First-principles data

DFT (r2SCAN) predicts that Ag$_{3}$Zn$_{13}$ (space group Amm2) has a ratio of absorption cross-section to particle volume for a small sphere suspended in water at wavelengths of 400 to 700 nm of 7.9 μm²/μm³ and a ratio of absorption cross-section to particle volume for a small sphere suspended in water at wavelengths of 700 to 1350 nm of 1.2 μm²/μm³.
DFT (r2SCAN) predicts that Cu2SbSe4 (space group P-42m) has a ratio of absorption cross-section to particle volume for a small sphere suspended in water at wavelengths of 400 to 700 nm of 12 μm²/μm³ and a ratio of absorption cross-section to particle volume for a small sphere suspended in water at wavelengths of 700 to 1350 nm of 13 μm²/μm³.
DFT (r2SCAN) gives Zr$_{3}$RhZn$_{2}$ (space group P4/mmm) a ratio of absorption cross-section to particle volume for a small sphere suspended in water at wavelengths of 400 to 700 nm of 18 μm²/μm³ and a ratio of absorption cross-section to particle volume for a small sphere suspended in water at wavelengths of 700 to 1350 nm of 4.3 μm²/μm³.
DFT (r2SCAN) predicts that Au$_{2}$MnAl (space group P4/mmm) has a ratio of absorption cross-section to particle volume for a small sphere suspended in water at wavelengths of 400 to 700 nm of 14 μm²/μm³ and a ratio of absorption cross-section to particle volume for a small sphere suspended in water at wavelengths of 700 to 1350 nm of 4.5 μm²/μm³.
DFT (r2SCAN) predicts that Ni$_{4}$ZnGa (space group C2/m) has a ratio of absorption cross-section to particle volume for a small sphere suspended in water at wavelengths of 400 to 700 nm of 23 μm²/μm³ and a ratio of absorption cross-section to particle volume for a small sphere suspended in water at wavelengths of 700 to 1350 nm of 5.3 μm²/μm³.
r2SCAN+rVV10 predicts that Sr$_{2}$Pt$_{4}$InBi$_{3}$ (space group P-4m2) has a ratio of absorption cross-section to particle volume for a small sphere suspended in water at wavelengths of 400 to 700 nm of 23 μm²/μm³ and a ratio of absorption cross-section to particle volume for a small sphere suspended in water at wavelengths of 700 to 1350 nm of 6.8 μm²/μm³.
DFT (r2SCAN) predicts that PdNb$_{4}$S$_{8}$ (space group P6$_{3}$/mmc) has a ratio of absorption cross-section to particle volume for a small sphere suspended in water at wavelengths of 400 to 700 nm of 8.6 μm²/μm³ and a ratio of absorption cross-section to particle volume for a small sphere suspended in water at wavelengths of 700 to 1350 nm of 10 μm²/μm³.
DFT (r2SCAN) predicts that Sc$_{4}$Zn$_{3}$Ge (space group R-3m) has a ratio of absorption cross-section to particle volume for a small sphere suspended in water at wavelengths of 400 to 700 nm of 15 μm²/μm³ and a ratio of absorption cross-section to particle volume for a small sphere suspended in water at wavelengths of 700 to 1350 nm of 4.4 μm²/μm³.
DFT (r2SCAN) predicts that Mg$_{4}$Cu$_{2}$Zn (space group R-3m) has a ratio of absorption cross-section to particle volume for a small sphere suspended in water at wavelengths of 400 to 700 nm of 11 μm²/μm³ and a ratio of absorption cross-section to particle volume for a small sphere suspended in water at wavelengths of 700 to 1350 nm of 3.2 μm²/μm³.
DFT (r2SCAN) gives Pd$_{2}$PtZn$_{8}$ (space group C2/m) a ratio of absorption cross-section to particle volume for a small sphere suspended in water at wavelengths of 400 to 700 nm of 24 μm²/μm³ and a ratio of absorption cross-section to particle volume for a small sphere suspended in water at wavelengths of 700 to 1350 nm of 3.7 μm²/μm³.
DFT (r2SCAN) gives Ni$_{2}$Sn$_{3}$ (space group P6$_{3}$/mmc) a ratio of absorption cross-section to particle volume for a small sphere suspended in water at wavelengths of 400 to 700 nm of 14 μm²/μm³ and a ratio of absorption cross-section to particle volume for a small sphere suspended in water at wavelengths of 700 to 1350 nm of 4.8 μm²/μm³.
DFT (r2SCAN) predicts that ZnAl2 (space group P-3m1) has a ratio of absorption cross-section to particle volume for a small sphere suspended in water at wavelengths of 400 to 700 nm of 3.6 μm²/μm³ and a ratio of absorption cross-section to particle volume for a small sphere suspended in water at wavelengths of 700 to 1350 nm of 1.1 μm²/μm³.
DFT (r2SCAN) gives La2BiO2 (space group I4/mmm) a ratio of absorption cross-section to particle volume for a small sphere suspended in water at wavelengths of 400 to 700 nm of 6.2 μm²/μm³ and a ratio of absorption cross-section to particle volume for a small sphere suspended in water at wavelengths of 700 to 1350 nm of 28 μm²/μm³.
DFT (r2SCAN) gives YMg5Rh2 (space group Immm) a ratio of absorption cross-section to particle volume for a small sphere suspended in water at wavelengths of 400 to 700 nm of 22 μm²/μm³ and a ratio of absorption cross-section to particle volume for a small sphere suspended in water at wavelengths of 700 to 1350 nm of 3.5 μm²/μm³.
r2SCAN+rVV10 predicts that Y6GeBi2Te3 (space group C2/m) has a ratio of absorption cross-section to particle volume for a small sphere suspended in water at wavelengths of 400 to 700 nm of 12 μm²/μm³ and a ratio of absorption cross-section to particle volume for a small sphere suspended in water at wavelengths of 700 to 1350 nm of 8.8 μm²/μm³.
DFT (r2SCAN) predicts that SrCuAuSn2 (space group I-4m2) has a ratio of absorption cross-section to particle volume for a small sphere suspended in water at wavelengths of 400 to 700 nm of 15 μm²/μm³ and a ratio of absorption cross-section to particle volume for a small sphere suspended in water at wavelengths of 700 to 1350 nm of 10 μm²/μm³.
DFT (r2SCAN) gives YIrBi (space group P-62m) a ratio of absorption cross-section to particle volume for a small sphere suspended in water at wavelengths of 400 to 700 nm of 10 μm²/μm³ and a ratio of absorption cross-section to particle volume for a small sphere suspended in water at wavelengths of 700 to 1350 nm of 5.1 μm²/μm³.
DFT (r2SCAN) predicts that Zn$_{17}$In$_{2}$ (space group R-3m) has a ratio of absorption cross-section to particle volume for a small sphere suspended in water at wavelengths of 400 to 700 nm of 4.2 μm²/μm³ and a ratio of absorption cross-section to particle volume for a small sphere suspended in water at wavelengths of 700 to 1350 nm of 1.2 μm²/μm³.
DFT (r2SCAN) predicts that ScNbCoRu (space group P4mm) has a ratio of absorption cross-section to particle volume for a small sphere suspended in water at wavelengths of 400 to 700 nm of 8.8 μm²/μm³ and a ratio of absorption cross-section to particle volume for a small sphere suspended in water at wavelengths of 700 to 1350 nm of 4.1 μm²/μm³.
DFT (r2SCAN) gives Sr$_{2}$Ag$_{3}$AuSn$_{4}$ (space group P-4m2) a ratio of absorption cross-section to particle volume for a small sphere suspended in water at wavelengths of 400 to 700 nm of 23 μm²/μm³ and a ratio of absorption cross-section to particle volume for a small sphere suspended in water at wavelengths of 700 to 1350 nm of 6.4 μm²/μm³.
DFT (r2SCAN) predicts that Sc4Pt3 (space group R-3) has a ratio of absorption cross-section to particle volume for a small sphere suspended in water at wavelengths of 400 to 700 nm of 21 μm²/μm³ and a ratio of absorption cross-section to particle volume for a small sphere suspended in water at wavelengths of 700 to 1350 nm of 5.0 μm²/μm³.
DFT (r2SCAN) predicts that MgAu$_{6}$In (space group I4/mmm) has a ratio of absorption cross-section to particle volume for a small sphere suspended in water at wavelengths of 400 to 700 nm of 25 μm²/μm³ and a ratio of absorption cross-section to particle volume for a small sphere suspended in water at wavelengths of 700 to 1350 nm of 2.1 μm²/μm³.
DFT (r2SCAN) predicts that CuInGa (space group P4/nmm) has a ratio of absorption cross-section to particle volume for a small sphere suspended in water at wavelengths of 400 to 700 nm of 7.0 μm²/μm³ and a ratio of absorption cross-section to particle volume for a small sphere suspended in water at wavelengths of 700 to 1350 nm of 3.5 μm²/μm³.
r2SCAN+rVV10 predicts that CsTl6Bi2 (space group P4/mmm) has a ratio of absorption cross-section to particle volume for a small sphere suspended in water at wavelengths of 400 to 700 nm of 15 μm²/μm³ and a ratio of absorption cross-section to particle volume for a small sphere suspended in water at wavelengths of 700 to 1350 nm of 5.6 μm²/μm³.